{"compound": "Nb17O47", "space_group": "P2/m", "method": "GGA-PBEsol", "density of states N(E) averaged over approximately EF ± 0.4 eV [states/eV per atom]": 0.546}
{"compound": "Ag₂Al₈Ni₂RuW₃", "space_group": "Fmmm", "method": "BEEF-vdW", "density of states N(E) averaged over approximately EF ± 0.4 eV [states/eV per atom]": 0.459}
{"compound": "Cu₈GaGe₂", "space_group": "Immm", "system": "in the Ni₈GaGe₂ lattice", "method": "HSE", "density of states N(E) averaged over approximately EF ± 0.4 eV [states/eV per atom]": 0.204}
{"compound": "C₆Mo₂Si₃Zr", "space_group": "P3m1", "method": "r²SCAN", "density of states N(E) averaged over approximately EF ± 0.4 eV [states/eV per atom]": 0.307}
{"compound": "IrCo5Ni", "space_group": "Cmcm", "method": "r²SCAN", "density of states N(E) averaged over approximately EF ± 0.4 eV [states/eV per atom]": 0.905, "DOS spin polarization near EF [%]": -50.71, "maximum spin magnetic moment on a single atom [μB]": 2.010}
{"compound": "LaY2O4", "space_group": "Cmcm", "method": "r²SCAN", "density of states N(E) averaged over approximately EF ± 0.4 eV [states/eV per atom]": 0.216, "GH [GPa]": 73.25, "VRH-averaged elastic modulus E [GPa]": 188.9, "Poisson's ratio νH in the Hill approximation": 0.289, "isotropic aggregate VP [km/s]": 6.367, "polycrystalline transverse sound velocity [km/s]": 3.466}
{"compound": "CrTa4NbSi6", "space_group": "P2/m", "method": "r²SCAN+rVV10", "density of states N(E) averaged over approximately EF ± 0.4 eV [states/eV per atom]": 0.511, "DOS spin polarization near EF [%]": 1.49, "maximum spin magnetic moment on a single atom [μB]": 2.842}
{"compound": "La₅LuSb₆", "space_group": "C2/m", "method": "r²SCAN", "density of states N(E) averaged over approximately EF ± 0.4 eV [states/eV per atom]": 0.121}
{"compound": "orthorhombic strontium molybdate(IV)", "system": "under biaxial strain of +1.6% in the (001) plane, other dimensions fixed", "method": "EV93", "density of states N(E) averaged over approximately EF ± 0.4 eV [states/eV per atom]": 0.413}
{"compound": "Ag₁₀AlCd", "space_group": "C2/m", "system": "under biaxial strain of -2.25% in the (010) plane, other dimensions fixed", "method": "r²SCAN", "density of states N(E) averaged over approximately EF ± 0.4 eV [states/eV per atom]": 0.258, "energy relative to the unstrained structure [meV per atom]": 13.71, "half-trace of the in-plane stress tensor (compression negative) [GPa]": -5.981}
{"compound": "Hf₂MnNi₃", "space_group": "R3̄m", "system": "parallel spin configuration", "method": "r²SCAN", "density of states N(E) averaged over approximately EF ± 0.4 eV [states/eV per atom]": 0.738, "DOS spin polarization near EF [%]": -21.68, "maximum spin magnetic moment on a single atom [μB]": 3.121}
{"compound": "Co₅Si₆", "space_group": "Immm", "method": "TM", "density of states N(E) averaged over approximately EF ± 0.4 eV [states/eV per atom]": 0.369, "DOS spin polarization near EF [%]": -21.17, "maximum spin magnetic moment on a single atom [μB]": 0.845}
{"compound": "La6Zn4CdSi", "space_group": "Cmmm", "method": "r²SCAN+SOC", "density of states N(E) averaged over approximately EF ± 0.4 eV [states/eV per atom]": 0.833}
{"compound": "AuCuIr₄Zn₆", "space_group": "C2/m", "system": "atomic ordering with Immm symmetry", "method": "vdW-DF2", "density of states N(E) averaged over approximately EF ± 0.4 eV [states/eV per atom]": 0.258}
{"compound": "Co₃Ge₂Ni₃Si₄", "space_group": "Pm", "method": "GGA-PBEsol", "density of states N(E) averaged over approximately EF ± 0.4 eV [states/eV per atom]": 0.535}
{"compound": "B₂FeOs₂Zr", "space_group": "Cmmm", "system": "up-up-down magnetic order", "method": "HSE", "density of states N(E) averaged over approximately EF ± 0.4 eV [states/eV per atom]": 0.302, "DOS spin polarization near EF [%]": 1.38, "maximum spin magnetic moment on a single atom [μB]": 2.369}